cesium scandium protactinium selenide (Cs3Sc3PaSe8) (R-3m) by r²SCAN+rVV10 -> quadrupole coupling size (Sc) 1.80 MHz, highest NQR line (Sc) 0.378 MHz